{"formula": "Cu2O(100) with bridging OH at an areal density of 5.6/nm², standing in for copper's native oxide", "case": "MoCl5 adsorbed on a full inhibitor layer of bis(dimethylamino)dimethylsilane (bound by SiMe2(NMe2)2 + H* → SiC4H12N* + C2H7N; 1.4 per nm²), simulation cell cross-section 1.43 nm²", "xc": "transition-state theory on rev-vdW-DF2//r2SCAN+rVV10", "remark": "not checked against measurements; with estimated vibrations", "activation energy for molecular desorption from the Arrhenius equation at 400 °C [eV]": 1.49, "log10 of the first-order rate constant for molecular desorption in s⁻¹ at 250 °C": 2.5, "log10 of the first-order rate constant for molecular desorption in s⁻¹ at 400 °C": 5.7, "log10 of the first-order rate constant for molecular desorption in s⁻¹ at 550 °C": 7.8}
{"formula": "uncovered Mo(110) surface", "case": "reaction ZnEt2 → ZnEt* + Et* (dissociative adsorption), periodic surface cell, 1.12 nm²", "xc": "RPBE//r2SCAN+rVV10", "remark": "r2SCAN+rVV10 missed its lab check on barriers; the saddle may be that of another motion", "barrier height referenced to the adsorbed state [eV]": -0.05, "ETS − E(separated reactants) [eV]": -0.40, "ΔE‡_rev [eV]": 0.69, "overall energy barrier (largest rise from any state to a later one) [eV]": 0.00}
{"formula": "c-Si", "case": "substitutional copper (CuSi), best-case growth conditions for incorporation, μ_Cu = -0.1 eV and μ_Si = 0 eV with the elemental standard states as zero", "xc": "r2SCAN with HSE06 band edges", "remark": "the defect may not keep this charge in a larger cell; an unsure finite-size correction; not checked against measurements", "ΔEf(q = -3) with the Fermi energy at the VBM [eV]": 5.90}
{"formula": "C2H6NO2(1+) (solvent: water)", "case": "singlet, protonated at O on N, amide N and carbonyl O; ligand, in any protonation state: acetohydroxamate", "xc": "ωB97M-V/SMD//B3LYP-D4 with no outer waters", "IAO partial charge of the most negatively charged donor atom [e]": -0.46, "most positive H atomic charge (IAO) [e]": 0.451}
{"formula": "the gas-phase dissociative electron attachment e⁻ + TiF3(OH) → TiF2(OH) + F⁻", "xc": "PBE0-D3(BJ)//ωB97X-D3(BJ)", "remark": "not checked against measurements", "thermodynamic energy threshold E_thr at 0 K [eV]": 2.39}
{"formula": "InGaZnO4", "sg": "P2/m, #10", "case": "substitutional lithium on the zinc site (LiZn), cation-ordered structure, total magnetic moment 1 μB for q = 0 and 0 μB for q = -1", "xc": "HSE06 + one-dimensional multiphonon theory", "remark": "the carrier changes its orbital on the way; such values missed their lab check badly, and real capture can be far faster", "direct non-radiative multiphonon capture cross-section for electrons at 300 K, defect initially in charge state 0 [cm²]": 1.3e-19, "direct non-radiative multiphonon capture cross-section for electrons at 150 K, defect initially in charge state 0 [cm²]": 2e-20, "direct non-radiative multiphonon capture cross-section for electrons at 450 K, defect initially in charge state 0 [cm²]": 5.7e-19, "electron capture coefficient Cn at 300 K by direct multiphonon capture, initial charge state 0 [cm³/s]": 3.1e-12, "Ea of the electron capture cross section around 300 K, defect initially in charge state 0 [eV]": 0.09}
{"formula": "nitrogen incorporated interstitially at a Σ = 5 symmetric tilt boundary ((310) boundary plane, [001] rotation axis) in NiAl with the CsCl structure", "case": "solute coverage 1.29 atoms/nm²", "xc": "LAK + Landauer transport", "remark": "the same calculation in r2SCAN missed its lab check on pure metals' clean boundaries", "RA_doped − RA_clean [fΩ m²]": 0.164, "area-specific resistance [fΩ m²]": 0.758, "average electron reflection coefficient [%]": 43.1, "conductance per area from the Landauer formula [×10¹⁵ S/m²]": 0.5679}
{"formula": "zero-bias MIM junction of FE Hf0.5Zr0.5O2(001) (Pca2_1) with Rh(110) on both sides", "case": "8 cation planes thick, ordered alloy, fcc Rh strained to fit the film, abrupt single-domain model, polarization counted from cubic fluorite, polarized from bottom to top, with one O vacancy in the outermost layer at the bottom interface, one per 79 Å², neutral cell", "xc": "RPBE on r2SCAN+rVV10 geometries", "remark": "not checked against measurements", "E_f(vacancy) (vs. O2 at 0 K, uncorrected) [eV]": 3.20}